Computed values

crystal	case	method	remark	¹⁷O NMR quadrupolar coupling parameter C_Q [MHz]	EFG asymmetry parameter η
low-density amorphous structure of InGaZnO4 at 4.75 grams per cubic centimetre	O atom (bonded to 2 Ga and 1 Zn; 2.22 Å from the defect) at interstitial H (charge -1; as a hydroxyl; nearest metals In at 2.7 Å, In at 2.8 Å, In at 2.8 Å, Ga at 2.8 Å and Ga at 2.9 Å)	r²SCAN	such values missed their lab check; a learned potential made the glass; it may ionize in a larger cell; metals trap two of the electrons, and in HSE06 such forms are almost never as stable as charge +1; includes a lasting rearrangement of the glass	5.07	0.34